Compound, Symmetry, System, Method, Remark, Result
removal of a neutral SiCl3 fragment from In(SiCl3)Cl2⁺ in vacuum to leave InCl2⁺, -, -, ωB97M-V//ωB97X-D3(BJ), not checked against measurements, ΔE_diss(0 K) 1.05 eV
isolated neutral Zr–Bi diatomic system, -, "lowest-energy state found, zero impact parameter, as a function of c.m. collision energy", scalar-relativistic CCSD(T), "not checked against measurements; lacks spin-orbit coupling, which matters here", closest-approach distance at 30 eV 1.593 angstrom; closest-approach distance at 100 eV 1.277 angstrom; closest-approach distance at 300 eV 1.001 angstrom
non-crystalline In–Ga–Zn oxide with [In]:[Ga]:[Zn] = 4:1:1, -, "In atom (bonded to 5 O and 1 H; to 6 O without the defect; 1.93 Å from the defect) at an O vacancy holding one H (charge -1; as H on metal; the missing O was bonded to 2 In and 2 Ga; nearest metals Ga at 1.8 Å, Ga at 2.2 Å, In at 2.3 Å, In at 2.3 Å and Ga at 3.4 Å)", r2SCAN meta-GGA, "such values missed their lab check, which had only other elements; a learned potential made the glass; the structure isn't a minimum in HSE06; it may ionize in a larger cell; metals trap two of the electrons, and in HSE06 such forms are almost never as stable as charge +1", C_Q(¹¹⁵In) 169 MHz; electric field gradient asymmetry parameter 0.86
*SiF(CH3)3 → *Si(CH3)3 + *F over Ru(0001), -, -, harmonic transition-state theory on optB88-vdW//rev-vdW-DF2, "the same calculation in rev-vdW-DF2 missed its lab check on barriers; a lower path, on which other bonds change too, may exist; only an estimate, as no saddle converged", "log₁₀ of the forward rate constant kf (s⁻¹) at 200 °C -0.7; log₁₀ of the forward rate constant kf (s⁻¹) at 300 °C 1.5; log₁₀ of the forward rate constant kf (s⁻¹) at 400 °C 3.1; log10(k_rev/s⁻¹) at 300 °C, per site at unit coverages 6.6; reactive sticking coefficient at 300 °C (log10) -9.4"
isolated neutral V–Kr diatomic system, -, "lowest-energy electronic solution found, classical scattering integral over the repulsive part of the pair potential, energy as ECM", scalar-relativistic r²SCAN, not checked against measurements, elastic momentum-transfer cross section Qm at 100 eV 4.13 Å²; elastic momentum-transfer cross section Qm at 300 eV 2.47 Å²; elastic momentum-transfer cross section Qm at 1000 eV 1.26 Å²; elastic momentum-transfer cross section Qm at 3000 eV 0.615 Å²
"freestanding corundum-type Al2O3 (α phase, R-3c) nanosheet with (01-12) faces and a thickness of 10 cation layers", -, "bare slab, Miller indices for a 4.8 × 4.8 × 13.0 Å cell", one-shot HSE06 on r²SCAN+rVV10 orbitals and geometries, this method missed its lab check; the k-mesh can miss a band edge, ionization energy (IE) from the bulk VBM to the mean vacuum level of the two faces 8.14 eV
gaseous AlMe2(OAc), -, -, PBE0-D3(BJ), -, Al-C bond length (central atom to ligand) 1.947 angstrom; Al-O bond length (central atom to ligand) 1.917 angstrom; q_IAO of the central Al 1.28 e; q(Al) of the central atom from Bader analysis 2.39 e
O vacancy with 2 added H atoms near the amorphous HfO2/amorphous InGaZn4O7 interface, -, at a depth of 0.9 Å in amorphous InGaZn4O7 from interface 2, r2SCAN meta-GGA, "one site in one model; binding against interstitial H probably comes from the glass's unlike sites, not an attraction; includes a wider rearrangement of the stack; not checked against measurements", "E_bind (>0 if bound) with respect to 2 separate H_i at 5.8 Å inside a-InGaZn4O7, EF at the a-InGaZn4O7 mid-gap 1.30 eV"
hexagonal GaN, -, "Au_i, energetically preferred configuration in each charge state", HSE06 hybrid DFT, not checked against measurements, "change in charged-state formation energy at EF = VBM, q = +2, hydrostatic ΔV/V = -1.5% 468 meV; change in charged-state formation energy at EF = VBM, q = +2, hydrostatic ΔV/V = +1.5% -453 meV; strain-induced shift in formation energy under +2% in-plane biaxial strain on (001), q = +2, EF = E_VBM -814 meV; E_form(ε = +1%) − E_form(ε = 0), uniaxial σ ∥ [100], q = +2, EF = EV, lowest-energy orientation -133 meV"
wurtzite Al0.67Sc0.33N with La on 8.33% of the cation sites, -, "(0001) film at +2% biaxial strain, one quasi-random Al28Sc16La4N48 cell", DFT-LDA, not checked against measurements, a-axis lattice parameter 3.374 angstrom; lattice parameter c 4.887 angstrom
hexagonal CdAuLa, "P-62m, hexagonal", r2SCAN-optimized geometry, r²SCAN + Boltzmann transport with a constant relaxation time, this method missed its lab check on Hall coefficients for a constant mean free path; a component's sign depends on the scattering that is assumed, "low-field Hall coefficient R0 for H ∥ a at T = 295 K 1.15 ×10⁻¹⁰ m³/C; 295 K low-field ordinary Hall coefficient (B along c, electrons negative, holes positive) 7.42 ×10⁻¹⁰ m³/C; orientationally averaged weak-field ordinary Hall coefficient at 295 K 3.24 ×10⁻¹⁰ m³/C"
the fcc Cu(111) / 6.8 Cl atoms per nm² / hcp Ru(0001) junction, -, "listed from the bottom up, matched at 13:12 surface cells, strained by up to 1.4%, each crystal's close-packed rows turned from the last one's by 16°", LAK + Landauer transport, the same calculation in r2SCAN missed its lab check on sharp joins of pure metals; an idealized interface, areal resistance 2.84 fΩ m²; 1 − T̄ for electrons incident from the lower Cu (T̄ = mean transmission probability) 74.9 %; mean electron reflection probability for incidence from the upper Ru 83.9 %; Landauer conductance per unit cross-sectional area 0.2794 ×10¹⁵ S/m²
the gas-phase dissociative ionization e⁻ + Ir(Me-amd)(CO)2 → Ir(Me-amd)(CO)⁺ + CO + 2 e⁻, -, "Me-amd: N,N'-dimethylacetamidinato", r²SCAN-D4//ωB97X-D3(BJ), not checked against measurements, 0 K thermochemical limit for the reaction 9.79 eV
zinc-blende AlP, F-43m, interstitial O, r2SCAN meta-GGA, -, nearest-neighbor O-Al distance (charge state -2) 1.96 angstrom
Hf0.5Zr0.5O2 in the polar orthorhombic Pca2_1 structure with W replacing 12.5% of the cations and 6.25% of the cation sites left empty for charge compensation, -, "zero external stress, single Zr14Hf12W4O64 SQS cell, concerted ferroelectric switching via tetragonal geometry", DFT-LDA, not checked against measurements; the polar phase is strongly distorted; the tetragonal structure is distorted, "barrier height for polarization switching 43.7 meV per formula unit; ΔE(reversed − initial), same dopant site occupancy 9.4 meV per formula unit; spontaneous polarisation along c, taken as half the switched charge 43.2 μC/cm²"
the gas-phase abstraction Zn(C2H5)2 + Cl → Zn(C2H4)(C2H5) + HCl, -, -, ωB97X-D3(BJ), -, "q_Zn (Hirshfeld, product 1) 0.46 e; new Cl–H bond length in the second product 1.28 angstrom; MBO(Cl–H) for the new bond in the second product 0.99; Hirshfeld charge of the chlorine atom in the second product -0.13 e"
dissociative electron attachment to gas-phase Ir(O2CH)2 yielding rearranged Ir(O2CH)⁻ and O2CH, -, -, ωB97M-V//ωB97X-D3(BJ), not checked against measurements; a ground state's spin is unsure, 0 K thermochemical limit for the reaction 3.14 eV
SH on Se's site in free-standing monolayer 1T-PtSe2, -, -, rev-vdW-DF2, not checked against measurements, "formation energy when neutral (from α-S, H2 gas and solid Se) 0.70 eV"
amorphous InGaZnO4, -, "O atom (bonded to 3 In and 1 Zn; 2.61 Å from the defect) at an O vacancy holding two H (charge +2; as one H on metal and a hydroxyl; the missing O was bonded to 3 In and 1 Zn; nearest metals Zn at 1.7 Å, In at 2.2 Å, In at 2.3 Å, In at 2.5 Å and Zn at 3.0 Å)", r2SCAN meta-GGA, "not checked against measurements; a learned potential made the glass; without the cell's charged background, about 0.2 eV higher per unit of positive charge; with the core hole its sign may differ", initial-state contribution to the O 1s binding energy shift from the average over O atoms in the defect-free film 0.64 eV; initial-state O 1s core-level binding energy shift relative to the same atom in the defect-free structure 0.55 eV
gaseous ZnEt(iBu)⁺, -, "doublet, cation of: ethyl(isobutyl)zinc", ωB97X-D3(BJ), -, zero-point energy EZP 4.999 eV
ε-Ti2N, -, -, r2SCAN meta-GGA, not checked against measurements, fraction of the Fermi surface area on open sheets 71 %; fraction of the total Fermi surface area in closed hole pockets 14 %; closed electron pocket share of the Fermi surface area 15 %
gas-phase dissociative ionization e⁻ + TiCpH3 → TiCpH2 + H⁺ + 2 e⁻, -, -, ωB97M-V//ωB97X-D3(BJ), "not checked against measurements; unsure, as CCSD(T) disagrees", 0 K thermochemical limit for the reaction 15.73 eV
tetragonal rutile SnO2, -, "Sc_Sn, q = -1, w/o free-carrier scattering, directional avg.", PBEsol (partly with r²SCAN force constants) + T-matrix and Boltzmann transport, the same calculation in r2SCAN missed its lab check on dopants that give free carriers; the defect's scattering is probably a little low, defect concentration for a 10% reduction in lattice thermal conductivity at room temperature 9.7e+19 cm⁻³
single interstitial Al atom in a-Ta36Si14N50, -, "inserted into the largest voids, then relaxed, average over sites", RPBE on r²SCAN geometries, not checked against measurements; a learned potential made the glass; the glass settled further at some sites, formation energy in the Al-rich limit (bulk Al reference) -0.29 eV